Li on Be's site in Be4Se3S in P-43m was studied in r2SCAN, against HSE06's band edges, where its acceptor ionization energy ΔE_A from the valence band edge equals 0.69 eV and its energy separation between the deepest defect level and the nearest band edge equals 0.69 eV.
Within r2SCAN+rVV10, Y3AgSiSe7 in R3 is found to have a theoretical density of 5.02 g/cm^3, a formation energy with respect to competing phases of 106 meV/atom and a cohesive energy of 4.74 eV atom⁻¹.
Within r2SCAN, the (110) surface plane of CaGeI4 in Cmmm (remark: perhaps lowered by a distortion) is found to have an E_surf of 0.1 J/m².
The (010) surface of Lu7ZrNiCuGe6 in P-1 was studied in RPBE, where its nitrogen adsorption energy calculated with the RPBE functional equals -0.81 eV.